{"compound": "Fe4AlGe", "space_group": "No. 12", "method": "r²SCAN", "electronic density of states at the Fermi level N(EF) [per eV per atom]": 0.42}
{"compound": "Li2LaAlO4", "space_group": "I-42m", "method": "r²SCAN", "E_form [eV per atom]": -2.99}
{"compound": "CuAs2O6", "space_group": "No. 15", "method": "r²SCAN", "effective mass of holes in the a direction [m_0]": 1.5, "hole effective mass along [010] [m_0]": 1.8, "hole effective mass mh* normal to the (001) plane [m_0]": 42}
{"compound": "Cu3MnS4", "space_group": "P-43m", "method": "r²SCAN", "Cu 3d PDOS per atom integrated over occupied states": 9.6, "band center ε_3d − E_VBM of occupied Cu states [eV]": -2.68, "Mn 3d PDOS per atom integrated over occupied states": 5.6, "band center ε_3d − E_VBM of occupied Mn states [eV]": -3.25, "S 3p PDOS per atom integrated over occupied states": 4.7, "band center ε_3p − E_VBM of occupied S states [eV]": -4.03}
{"compound": "La2MgCo2", "space_group": "No. 71", "method": "r²SCAN", "plasma frequency ωp [eV]": 2.04, "Fermi velocity vF (rms) [×10⁵ m/s]": 2.76, "ρ·λ [×10⁻¹⁶ Ω m²]": 35.3, "smallest principal plasma frequency [eV]": 1.83, "plasma frequency along the direction where it is highest [eV]": 2.36, "product of resistivity and electron mean free path along the most favourable axis [×10⁻¹⁶ Ω m²]": 27.4}
{"compound": "C9H9BrN2O4", "space_group": "P-1", "method": "r²SCAN+rVV10", "valence-band hole effective mass at an angle of 25° to the reciprocal axis a* [m_0]": 9.4, "effective hole mass 9° away from the [011] direction [m_0]": 18, "effective hole mass 16° away from the [1−11] direction [m_0]": 37}
{"compound": "Y3IrGa3Sn2", "space_group": "No. 189", "method": "r²SCAN", "plasma frequency ωp [eV]": 3.06, "Fermi velocity vF (rms) [×10⁵ m/s]": 5.91, "ρ·λ [×10⁻¹⁶ Ω m²]": 31.6, "smallest principal plasma frequency [eV]": 2.94, "plasma frequency along the direction where it is highest [eV]": 3.30, "product of resistivity and electron mean free path along the most favourable axis [×10⁻¹⁶ Ω m²]": 24.3}
{"compound": "YPSe", "space_group": "No. 62", "method": "r²SCAN", "shear modulus G [GPa]": 47.5, "Young's modulus of elasticity [GPa]": 118, "Poisson's coefficient ν": 0.24, "density ρ [g/cm^3]": 5.07, "bulk modulus [GPa]": 75.0, "A^U": 0.39}
{"compound": "Sr3CaBr8", "space_group": "No. 166", "method": "HSE", "calculated direct gap Eg^dir [eV]": 5.47, "calculated Eg^SOC [eV]": 5.40}
{"compound": "FeNb4S8", "space_group": "No. 194", "method": "HSE", "calculated band-gap energy [eV]": 0.00}
{"compound": "MnCr2AsO8", "space_group": "No. 65", "method": "r²SCAN+U", "imaginary part of the dielectric constant due to interband transitions at 3 eV": 3.4, "imaginary part of the dielectric constant due to interband transitions at 5 eV": 6.3}
{"compound": "EuAg2Al3", "space_group": "No. 191", "method": "r²SCAN", "mean interband ε″ (800–2500 nm)": 32}